| Crystal | Space group | Theory | Modulus of rigidity [GPa] | Tensile modulus [GPa] |
|---|---|---|---|---|
| MgTe | Pm-3n | r²SCAN | 7 | 20 |